Computed values

r2SCAN+rVV10 run on Zn_6 on TiN(111):NH, with NH in all sites of the next N layer, most stable isomer not lying flat on the surface (remark: an idealized termination) finished: minimum Zn-Zn interatomic distance in the cluster = 2.56 Å, shortest adsorbate–N(surface) distance = 2.17 Å, total Bader charge of the cluster = 0.22 e, cluster-projected net spin moment, Hirshfeld scheme = 0.0 μB, cluster/support interaction energy with the isolated cluster kept at its adsorbed geometry (positive for attraction) = 1.84 eV
r2SCAN+rVV10 run on Al(111)-supported Zn2 cluster, lowest-energy flat-lying configuration finished: minimum Zn-Zn interatomic distance in the cluster = 2.49 Å, shortest adsorbate–Al(surface) distance = 2.60 Å, cluster-projected net spin moment, Hirshfeld scheme = 0.0 μB, cluster/support interaction energy with the isolated cluster kept at its adsorbed geometry (positive for attraction) = 2.30 eV
r2SCAN+rVV10 run on Zn_4 on Ru(0001) with every fcc hollow filled by H, lowest-energy flat-lying configuration finished: minimum Zn-Zn interatomic distance in the cluster = 2.54 Å, shortest adsorbate–H(surface) distance = 2.03 Å, total Bader charge of the cluster = 1.25 e, cluster-projected net spin moment, Hirshfeld scheme = 0.0 μB, cluster/support interaction energy with the isolated cluster kept at its adsorbed geometry (positive for attraction) = 4.48 eV